Formula & Space group & Case & Functional & Remark & Result \\
\hline
orthorhombic NiPd$_3$Cu$_2$Sn$_2$ & Pmmm & - & MACE-MPA-0 (machine-learned potential) & - & Voigt–Reuss–Hill shear modulus 46.60 GPa; Young's modulus (Voigt–Reuss–Hill average) 124.6 GPa; highest phonon frequency at q = 0 for the cell used in the calculation 193.3 1/cm; alloy formation enthalpy from the Pmmm parent compounds Pd$_2$CuSn and Ni$_2$CuSn 14.30 meV/atom; Poisson's ratio (Voigt–Reuss–Hill average) 0.337; polycrystalline longitudinal sound velocity 4.339 km/s \\
rhombohedral MgPdO$_3$ & R$\bar{3}$ & - & GGA-PBEsol & - & C33 222.1 GPa; C44 82.50 GPa; highest phonon frequency at q = 0 for the cell used in the calculation 646.9 1/cm; Poisson's ratio (Voigt–Reuss–Hill average) 0.308; polycrystalline longitudinal sound velocity 6.894 km/s; v$_t$ (polycrystal) 3.634 km/s \\
TiIrGe & P-62c & Sb substituting for Ge, 1 in 12 & r2SCAN+SOC & doubtful: it includes the strain energy of another functional's geometry & energy of substitution 0.6 eV \\
SrSnO3 & R-3c & Sb substituting for Sn, 1 in 8 & r²SCAN & - & lattice constant a 5.771 angstrom; cell length c 13.96 angstrom; avg. dopant–NN distance (6 neighbors) 2.019 angstrom; lattice volume change on a per-atom basis 1.196 % \\